| Compound | Space group | System | Method | Remark | Result | expt. |
|---|---|---|---|---|---|---|
| SrS | Fm-3m | on the lattice of SrSe | GW (G0W0 from LDA) | - | calculated Eg 4.37 eV | unstrained SrS (face-centred cubic, Fm-3m): band gap = 4.3 eV |
| monoclinic RuO4 | C2/c | +0.75% biaxial strain parallel to (100) | r2SCAN | - | conduction-band effective mass 2.39 mₑ | - |
| monoclinic SnSi5 | C2/m | +1.5% biaxial strain parallel to (100) | GFN1-xTB (tight binding) | - | mean atomic volume 23.8 A^3/atom | - |
| monoclinic Ni3Au4 | Cm | AFM, alternating (010) planes | LDA | doubtful: it includes the strain energy of another functional's geometry | relative energy E_rel (FM-initialized state taken as zero) 3.03 meV per Ni atom | - |
| ReTiS2Se2 | P3m1 | - | r2SCAN+rVV10 | - | magnetization M 0.15 μB per atom | - |
| rhombohedral ordered MgS0.5Se0.5 | R-3m | - | PBEsol | - | C33 135.8 GPa; C44 49.80 GPa; ν_VRH 0.221; polycrystalline P-wave velocity 6.229 km/s; polycrystalline transverse sound velocity 3.727 km/s; Debye temperature derived from elastic moduli 462.1 K | - |
| orthorhombic NbW6 | Fmmm | -2% uniaxial deformation along [100] | PBEsol | - | mean atomic volume 15.8 A^3/atom | - |
| antifluorite Mg2Sn | - | - | PBE | - | cell length a 6.810 angstrom; ρ_calc 3.518 g cm⁻³; average nearest-neighbor distance 2.949 angstrom; distance from magnesium to the closest atom in its first coordination shell 2.949 angstrom; distance from Mg to its farthest first-shell neighbor 2.949 angstrom | a = 6.78 Å (CaF2 type), density = 3.66 g/cm³ (300 K) |
| tetragonal Sr2TiCrO6 | P4/mmm | - | PBE+U | - | calculated Eg 0.00 eV | - |
| monoclinic BiSbSeTe2 | P21/m | - | PBE+D3(BJ) | - | cell length a 7.356 angstrom; unit cell dimension b 4.243 angstrom; c lattice constant 10.15 angstrom; ρ_calc 7.178 g cm⁻³; average nearest-neighbor distance 2.990 angstrom; conventional-cell β 103.9 deg | - |
| CsSnI2Br perovskite | P4/mmm | -1% uniaxial deformation along [100] | PBEsol | - | σ_uniaxial (tensile > 0) -0.452 GPa | - |
| trigonal ordered Mg0.5Zn0.5O | P3m1 | - | PBE+D3(BJ) | - | E_form -2.06 eV per atom | - |
| KBeN | Cmce | - | r2SCAN+D4 | doubtful | hole conductivity effective mass (directional harmonic mean) 1.175 mₑ | - |
| tetragonal ordered Ga0.8Al0.2Bi | I-4 | - | PBEsol | - | ρ_calc 7.057 g cm⁻³; average nearest-neighbor distance 2.742 angstrom; cell length a 10.02 angstrom; c lattice constant 6.335 angstrom; mean distance d_avg of the 4 nearest atoms from the Bi site 2.743 angstrom | - |
| tetragonal W4N3 | I4/mmm | - | PBE | doubtful: it includes the strain energy of another functional's geometry | E_form 0.09 eV per atom | - |
| tetragonal MgGeO2 | P4mm | - | LDA | - | calculated minimum vertical band gap 1.558 eV | - |
| CaZnO2 | R3m | - | PBEsol | - | conduction-band effective mass 0.26 mₑ | - |
| monoclinic ordered Hf0.5Zr0.5Cl4 | P2 | +0.75% biaxial strain parallel to (001) | r2SCAN+D3(BJ) | doubtful | hole conductivity effective mass (directional harmonic mean) 1.992 mₑ | - |
| 6H-SiC | - | P63mc before relaxation | SCAN | doubtful: it includes the strain energy of another functional's geometry | relative energy E_rel (reference: R3m structure) -727.7 meV per atom | - |
| tetragonal Ti2AgZn | P4/mmm | - | MACE-MPA-0 (machine-learned potential) | - | arithmetic mean of the Voigt and Reuss shear moduli 43.19 GPa; VRH Young's modulus 115.4 GPa; C11 154.6 GPa; C12 83.97 GPa; C13 105.2 GPa; C33 158.3 GPa | - |
| cubic HfFe2 | Fd-3m | - | PBEsol | - | magnetization M 1.03 μB per atom | saturation moment per atom = 0.973 μB (MgCu2 type) |
| trigonal ordered HgS0.5Se0.5 | P3m1 | -1.5% biaxial strain parallel to (0001) | Stillinger-Weber (force field) | - | mean atomic volume 26.1 A^3/atom | - |
| VReS4 | P-6m2 | +1.5% biaxial strain in the (0001) plane | PBE+D3(BJ) | - | out-of-plane strain normal to (0001) -0.374 % | - |
| TiN | - | - | LDA | - | mean density of states in a window of roughly ±0.2 eV centred on EF 0.397 states/eV per atom; Fermi-surface average of vF 7.369 10⁵ m/s | - |